Simulation summary

Formula	Space group	Case	Functional	Remark	Result
MoZrS<sub>2</sub>Te<sub>2</sub>	Cm	Ta<sub>Zr</sub> defect, 25% Ta	HSE06+D3(BJ)	-	density of electronic states g(E) within roughly 0.4 eV on either side of the Fermi level 0.398 states/eV per atom
WMg<sub>3</sub>O<sub>6</sub>	P2<sub>1</sub>/c	(0 1 0) face, 10.6 Å film	MS1	-	ionization potential 5.83 eV
Sn<sub>4</sub>MnTe<sub>5</sub>	I4	(1 1 0) face, 6.9 Å film	PBEsol+SOC	not the ground state	largest on-site spin moment 4.202 μB; largest magnitude of the atomic orbital moment μ<sub>L</sub> 0.020 μB
Nb<sub>3</sub>TaS<sub>8</sub>	R-3m	-	rVV10	-	density of electronic states g(E) within roughly 0.4 eV on either side of the Fermi level 0.540 states/eV per atom; Voigt–Reuss–Hill shear modulus 20.33 GPa; polycrystalline Young's modulus (Hill) 53.23 GPa; elastic stiffness coefficient c<sub>11</sub> 142.7 GPa; elastic stiffness coefficient c<sub>12</sub> 35.45 GPa; elastic stiffness coefficient c<sub>13</sub> 14.43 GPa
CsCl-type RuV	-	Re<sub>V</sub> defect, 1 in 16	TM	-	density of electronic states g(E) within roughly 0.4 eV on either side of the Fermi level 1.252 states/eV per atom
1T-NbTe<sub>2</sub>	P-3m1	free-standing 2D crystal, 2 layers	r2SCAN+D3(BJ)	-	WF 4.73 eV
Sc2SiS	R-3m	(11-20) surface, 5.5 Å film	r2SCAN	-	specific surface energy 1.54 J/m²
GaCo<sub>3</sub>	I4/mmm	(1 0 0) face, 5.4 Å film	PBEsol	-	specific surface energy 2.44 J/m²
Pd<sub>4</sub>P	I4<sub>1</sub>/a	(1 1 0) face, 5.4 Å film	HSE06	doubtful: it includes the strain energy of another functional's geometry	specific surface energy 1.24 J/m²
CoGdSi<sub>3</sub>	Fmm2	-	HSE06	-	volume 15.5 A^3/atom
Sc3PdAg2	P4/mmm	(110) surface, 9.4 Å film	HSE06	-	WF 3.48 eV
Zn<sub>2</sub>CdMgO<sub>4</sub>	P2/m	Cd<sub>Mg</sub><sup>0</sup> defect, 32-atom cell, from the pure elements	PBEsol	-	formation energy 3.32 eV
Sr5Se4Te	I4/m	(100) surface, 14.9 Å film	HSE12s+SOC	-	calculated E<sub>g</sub> (direct) 2.859 eV
ThSrBr<sub>6</sub>	Pmma	free-standing 2D crystal, 1 layer	HISS	-	EA 3.58 eV
TaTi<sub>8</sub>	I4/mmm	(1 1 0) face, 18.4 Å film	PBEsol	-	density of electronic states g(E) within roughly 0.2 eV on either side of the Fermi level 1.777 states/eV per atom
Ta2Pd18In3Ga	I4/mmm	-	HSE06	doubtful: it includes the strain energy of another functional's geometry	mixing enthalpy with respect to I4/mmm TaPd<sub>9</sub>Ga<sub>2</sub> and I4/mmm TaPd<sub>9</sub>In<sub>2</sub> 5.483 meV per atom
TiNi3Si8	C2/m	Sb substituting for Si (site 2 of 4), 1 in 24	LDA	-	density of electronic states g(E) within roughly 0.4 eV on either side of the Fermi level 0.423 states/eV per atom
Sn<sub>3</sub>AgPd<sub>12</sub>	P4/mmm	B<sub>i</sub><sup>0</sup> defect, 32-atom cell	r2SCAN	-	maximum change in position of a host atom 0.162 Å
Si-III	-	Zn<sub>Si</sub> defect, 1 in 64	N12	doubtful: the cells may differ in a second way, such as a distortion that only some of them made, so their differences needn't come from the stated change	substitutional energy 0.30 eV
Cr<sub>23</sub>C<sub>6</sub>	Fm-3m	Mo<sub>Cr</sub> defect (3-fold site), 1 in 23	HSE06	-	substitutional energy -0.25 eV
MoZrSi	Pnma	(1 0 0) face, 10.4 Å film	r2SCAN	-	mean nearest-neighbour (NN) spacing 2.578 Å; film thickness measured between the outermost atomic centers 9.383 Å; shortest interatomic distance d<sub>min</sub> 2.421 Å
PtHfGe	Pnma	Ge<sub>Pt</sub><sup>0</sup> defect, 24-atom cell, from the pure elements	SCAN+rVV10	doubtful: it includes the strain energy of another functional's geometry	formation energy 2.86 eV
Ag<sub>4</sub>Au<sub>3</sub>	Immm	-	PBEsol	without LO-TO splitting	highest Γ-point phonon frequency 164 cm^-1
Co<sub>3</sub>Si<sub>2</sub>Ge<sub>2</sub>	Cm	-	RPA@r2SCAN	-	ΔH<sub>f</sub> -0.09 eV atom⁻¹
Sn<sub>2</sub>Pt<sub>3</sub>SeS<sub>9</sub>	Cm	free-standing 2D crystal, 1 layer	r2SCAN	doubtful	ionization potential 6.07 eV
LaCeIr2Ga6	Amm2	-	r2SCAN	-	average distance d<sub>avg</sub> from La to the 16 nearest atoms 3.342 Å
GeSi<sub>2</sub>	Fmmm	In<sub>Ge</sub> defect (next to 2 Ge and 2 Si), 1 in 12	HSE06	doubtful	substitutional energy 1.17 eV
Al<sub>3</sub>CuIr<sub>2</sub>Ru<sub>2</sub>	R-3m	(10-10) face, 6.1 Å film	PBEsol	-	specific surface energy 2.84 J/m²
Fe<sub>2</sub>Sr<sub>2</sub>BaO<sub>6</sub>	I4/mmm	(1 0 1) face, 3.8 Å film	r2SCAN	not the ground state	largest on-site spin moment 3.740 μB
A15 IrV<sub>3</sub>	-	-	r2SCAN+SOC	-	density of electronic states g(E) within roughly 0.4 eV on either side of the Fermi level 0.726 states/eV per atom
OsCoF<sub>6</sub>	R-3	Zn<sub>Co</sub> defect, 1 in 4	PBEsol	doubtful: two programs disagree under PBEsol	total spin moment per cell 17 μB
FeNiSe4	C2/m	-	r2SCAN+rVV10	-	density of electronic states g(E) within roughly 0.4 eV on either side of the Fermi level 0.528 states/eV per atom; spin polarisation near the Fermi level -38.66 %; largest on-site spin moment 1.907 μB